Simulation summary

[r2SCAN + spin-orbit coupling] YbCdSn in P-62m, hexagonal (remark: The undoped crystal's own electrons and holes change the coefficient by 10 μV/K or more up to 10²¹ per cm³ at 300 K, up to 10²¹ at 600 K and up to 10²¹ at 900 K, and the second set's often at heavier doping and lower temperature too. Those values, of which some even have their sign reversed, hang on the overlap, and on giving electrons and holes the same relaxation time. r2SCAN can close a real gap): intrinsic carrier concentration at room temperature = 2.3e+20 cm⁻³, intrinsic carrier concentration at 600 K = 1.1e+21 cm⁻³, intrinsic carrier concentration at 900 K = 2.1e+21 cm⁻³
[DFT-r2SCAN] Ca3YAs3 in P213, at 600 K: upper cut-off frequency enclosing 50% of the integrated spectral thermal conductivity κ(ω) = 53 cm⁻¹, upper cut-off frequency enclosing 90% of the integrated spectral thermal conductivity κ(ω) = 170 cm⁻¹
[DFT-r2SCAN] ErAu3Al7 in R-3c: rms vibrational amplitude of erbium in the c direction at 298 K = 0.075 Å, u_rms,⊥c(Er, 298 K) = 0.078 Å, rms vibrational amplitude of gold in the c direction at 298 K = 0.068 Å, u_rms,⊥c(Au, 298 K) = 0.073 Å, rms vibrational amplitude of aluminum in the c direction at 298 K = 0.080 Å, u_rms,⊥c(Al, 298 K) = 0.086 Å
[DFT-r2SCAN] YSc₃(BO₃)₄ in P-1, triclinic (remark: without LO-TO splitting): highest phonon wavenumber at q = 0 (without LO–TO splitting) = 1344 cm⁻¹
[DFT-r2SCAN] SrO₃ in Aea2, orthorhombic: mean onsite force constant of the strontium atoms = 124 N/m, mean onsite force constant of the oxygen atoms = 213 N/m
[r2SCAN+U] CaFe₂Si₄O₁₂ in C2, monoclinic, at 300 K: median heat-carrier MFP = 34 nm, median heat-carrier speed = 3.9 km/s, median phonon scattering time for heat-carrying modes = 7.6 ps
[r2SCAN+rVV10] Ca₄BiSbO in I4mm, tetragonal, at 300 K: phonon thermal conductivity in the a direction inside one 100 nm grain = 1.8 W m-1 K-1, b-axis lattice thermal conductivity of a single 100 nm grain = 1.8 W m-1 K-1, lattice thermal conductivity along the c axis within a single 100 nm grain = 0.69 W m-1 K-1
[HSE06 + spin-orbit coupling] CuScTe2 in C2/m: intrinsic carrier concentration at room temperature = 1.3e+15 cm⁻³, intrinsic carrier concentration at 600 K = 4.7e+17 cm⁻³, intrinsic carrier concentration at 900 K = 4.6e+18 cm⁻³
[r2SCAN+rVV10] α-ZnCl₂: maximum phonon frequency = 327 cm⁻¹, highest zone-centre LO frequency = 327 cm⁻¹, mean phonon frequency = 173 cm⁻¹, Debye temperature from the mean lattice vibrational frequency = 332 K, largest phonon band gap = 103 cm⁻¹, phonon zero-point energy E_ZP = 32.1 meV atom⁻¹
[r2SCAN+rVV10 and r2SCAN] Rb₂TeSe₂ in Cmc2₁, orthorhombic: highest electromechanical coupling k² in the thickness-shear mode = 11.5 %, maximum e_31,f = 0.34 C/m2, highest piezoelectric harvester figure of merit = 1.1 GPa
[r2SCAN+rVV10] RbEuSiS₄ in P2₁2₁2₁, orthorhombic, at 600 K: κ_lat = 0.45 W m-1 K-1, isotopically pure lattice thermal conductivity = 0.46 W m-1 K-1, phonon thermal conductivity κ_ph in grains of size 100 nm = 0.41 W m-1 K-1, lattice thermal diffusivity = 0.30 mm²/s, isochoric volumetric heat capacity = 1.54 MJ/(m³ K), anharmonic linewidth/frequency (heat-capacity-weighted, %) = 6.2
[DFT-r2SCAN] HoCr₆Ge₆ in Amm2, orthorhombic: rms displacement of Ho along the a axis at 298 K = 0.070 Å, square root of the b-axis mean-square displacement of Ho at 298 K = 0.079 Å, rms vibrational amplitude of holmium in the c direction at 298 K = 0.069 Å, rms displacement of Cr along the a axis at 298 K = 0.069 Å, square root of the b-axis mean-square displacement of Cr at 298 K = 0.072 Å, rms vibrational amplitude of chromium in the c direction at 298 K = 0.075 Å
[DFT-r2SCAN] monoclinic Sc₂O₃: phonon frequency ω of the mode with the highest Raman intensity = 199 cm⁻¹, % of total integrated Raman intensity in the dominant peak = 13, absolute Raman scattering efficiency of the strongest line = 88 ×10⁻⁹ per cm per sr, total Raman scattering efficiency S = 690 ×10⁻⁹ per cm per sr, directionally averaged high-frequency permittivity = 4.63 [lab value: Sc2O3 (Ia-3): electronic permittivity 4 (from n squared)]
[DFT-r2SCAN] BaAs2O6 in P63/mcm, at 300 K: median v_g (heat carriers, highest-κ direction) = 2.5 km/s, median lifetime of the phonons responsible for heat conduction along the easiest heat-flow direction = 12 ps
[DFT-r2SCAN] ordered Hf₀.₂₅Zr₀.₇₅C in Pm-3m, cubic: temperature coefficient of resistivity at room temperature = 0.51 % per K, specific electrical resistance at 77 K = 1.0 μΩ·cm, 8 nm wire resistivity at room temperature along the best of three axes = 47 μΩ·cm, current-weighted average electron MFP ⟨ℓ⟩ at room temperature = 21 nm, Drude momentum relaxation time at room temperature = 27 fs, carrier thermal conductivity at room temperature according to the Wiedemann–Franz law = 40 W m-1 K-1
[HSE06 + spin-orbit coupling] MgCdTeSe in I2₁2₁2₁, orthorhombic, n-type carriers: S at carrier concentration 1e+18 cm⁻³ and T = 900 K = -417 μV/K, S at carrier concentration 1e+19 cm⁻³ and T = 900 K = -226 μV/K, S at carrier concentration 1e+20 cm⁻³ and T = 900 K = -82 μV/K
[DFT-r2SCAN] Cd₄Al₆O₁₂Te in I-43m, cubic: rms displacement of Te along one axis at 0 K = 4.0 pm, rms displacement of Te along one axis at room temperature = 10.2 pm
[DFT-r2SCAN] Gd₂HfO₅ in C2/c, monoclinic: mean onsite force constant of the gadolinium atoms = 241 N/m, mean onsite force constant of the hafnium atoms = 343 N/m, mean onsite force constant of the oxygen atoms = 176 N/m
[DFT-HSE06] Rb₂Sn(IO₃)₆ in R-3, rhombohedral: ε_inf = 3.53, refraction index = 1.88, Δn = 0.025, sub-bandgap reflectance = 0.093, clamped-ion polarisability = 48.4 Å³ per formula unit
[HSE06 + spin-orbit coupling] CaGa2As2 in R-3m, electrons: maximum power factor per unit relaxation time (PF/τ) for Seebeck magnitudes ≥ 100 μV/K at room temperature = 7.0 ×10¹⁰ W/(m K² s), maximum power factor per unit relaxation time (PF/τ) for Seebeck magnitudes ≥ 100 μV/K at 600 K = 46 ×10¹⁰ W/(m K² s)
[DFT-r2SCAN] YVO₂(SeO₃)₂ in Aem2, orthorhombic: powder SHG coefficient = 13.4 pm/V, d_max for E(2ω) ∥ E(ω) = 21.8 pm/V, Miller δ = 0.275 pm/V
[DFT-r2SCAN] Ho₂SiO₄S in Pbcm, orthorhombic, at 300 K: κ_lat = 3.5 W m-1 K-1, isotopically pure lattice thermal conductivity = 3.5 W m-1 K-1, phonon thermal conductivity κ_ph in grains of size 100 nm = 2.7 W m-1 K-1, lattice thermal diffusivity = 1.5 mm²/s, isochoric volumetric heat capacity = 2.26 MJ/(m³ K), anharmonic linewidth/frequency (heat-capacity-weighted, %) = 1.9
[HSE06 + spin-orbit coupling] Ba₃ZnO₄ in R-3c, rhombohedral, n-type carriers: maximum S²σ/τ at room temperature = 8.5 ×10¹⁰ W/(m K² s), maximum S²σ/τ at 600 K = 20 ×10¹⁰ W/(m K² s), maximum S²σ/τ at 900 K = 32 ×10¹⁰ W/(m K² s)
[r2SCAN + spin-orbit coupling] chalcopyrite In₀.₅Ga₀.₅Sb, p-type conduction (remark: The undoped crystal's own electrons and holes change the coefficient by 10 μV/K or more up to 10¹⁸ per cm³ at 300 K, up to 10¹⁹ at 600 K and up to 10¹⁹ at 900 K, and the second set's often at heavier doping and lower temperature too. Those values, of which some even have their sign reversed, hang on the gap, and on giving electrons and holes the same relaxation time. r2SCAN usually makes a gap too narrow. HSE06 gives these bands a gap of 0.39 eV): maximum power factor per unit relaxation time (PF/τ) for Seebeck magnitudes ≥ 100 μV/K at 600 K = 12 ×10¹⁰ W/(m K² s), maximum power factor per unit relaxation time (PF/τ) for Seebeck magnitudes ≥ 100 μV/K at 900 K = 27 ×10¹⁰ W/(m K² s)